DFT results

* CuFeLa<sub>2</sub>O<sub>6</sub> [Pmn2<sub>1</sub>]: r2SCAN+U B<sub>0</sub> 165 GPa
* Cr<sub>2</sub>Ge<sub>3</sub>O<sub>10</sub> [Cm]: r2SCAN+rVV10 net spin moment 0.27 Bohr magnetons per atom